* MgYAu2 (P4/mmm): PBEsol elastic constant C33 133.1 GPa, elastic constant C44 38.11 GPa, Voigt-Reuss-Hill Poisson ratio ν_VRH 0.330, vL (polycrystal) 3.568 km/s, S-wave velocity of the polycrystalline material 1.796 km/s, θD from elastic constants 221.1 K
* Mo2WAl (P4/mmm): HSE06 elastic constant C33 435.4 GPa, elastic constant C44 101.0 GPa, Voigt-Reuss-Hill Poisson ratio ν_VRH 0.322, vL (polycrystal) 5.932 km/s, S-wave velocity of the polycrystalline material 3.043 km/s, θD from elastic constants 408.6 K
* TaNb2Si2 (P4/mbm): PBEsol elastic constant C33 316.7 GPa, elastic constant C44 142.1 GPa, maximum zone-centre phonon frequency ω_max of the modelled cell 474.7 cm⁻¹, energy relative to the composition-weighted average of Nb3Si2 and Ta3Si2 in their P4/mbm forms -22.36 meV/atom, Voigt-Reuss-Hill Poisson ratio ν_VRH 0.255, vL (polycrystal) 6.470 km/s
* CsIF6 (cesium hexafluoroiodate(V)) (R-3): PBEsol elastic constant C33 20.57 GPa, elastic constant C44 3.23 GPa, Voigt-Reuss-Hill Poisson ratio ν_VRH 0.240, vL (polycrystal) 2.018 km/s, S-wave velocity of the polycrystalline material 1.181 km/s, θD from elastic constants 144.5 K
* YScVAsO8 (I-4m2): PBEsol elastic constant C33 324.8 GPa, elastic constant C44 49.57 GPa, maximum zone-centre phonon frequency ω_max of the modelled cell 903.6 cm⁻¹, energy relative to the composition-weighted average of Y2VAsO8 and Sc2VAsO8 in their I-4m2 forms 26.77 meV/atom, Voigt-Reuss-Hill Poisson ratio ν_VRH 0.329, vL (polycrystal) 7.054 km/s
* HfTe4 (P4/mcc): PBEsol elastic constant C33 55.29 GPa, elastic constant C44 17.46 GPa, Voigt-Reuss-Hill Poisson ratio ν_VRH 0.176, vL (polycrystal) 2.860 km/s, S-wave velocity of the polycrystalline material 1.793 km/s, θD from elastic constants 189.1 K
* CaFeC (P4/nmm): PBEsol elastic constant C33 91.26 GPa, elastic constant C44 19.07 GPa, Voigt-Reuss-Hill Poisson ratio ν_VRH 0.225, vL (polycrystal) 5.788 km/s, S-wave velocity of the polycrystalline material 3.446 km/s, θD from elastic constants 454.7 K
* Sr5Ga2Bi (I4/mcm): HSE06 elastic constant C33 29.79 GPa, elastic constant C44 19.52 GPa, Voigt-Reuss-Hill Poisson ratio ν_VRH 0.262